First-principles data

Q: What does DFT (r2SCAN) give for the (11-20) surface of AgCu3Al2 in P3m1 (8.2 Å film)?
A: The density of states within about 0.2 eV of the Fermi level is 0.308 states/eV per atom.

Q: What does DFT (r2SCAN) give for a neutral Ni vacancy (4-fold site) in AuNi5Se8 in F-43m (28-atom cell)?
A: The density of states within about 0.4 eV of the Fermi level is 0.575 states/eV per atom.

Task: estimate the DFT (r2SCAN) result for Ba-site K (next to 1 Cu and 3 Ga) in Ba8CuGa2 in C2/m, no. 12 (x_K = 12.5%) (remark: doubtful: two programs disagree under PBEsol).
Answer: change in volume per atom 0.233 %

Q: What does DFT-LDA give for a neutral Hg interstitial in HgRhF6 in R-3 (32-atom cell, from the pure elements) (remark: doubtful: it includes the strain energy of another functional's geometry)?
A: The formation energy is -1.32 eV.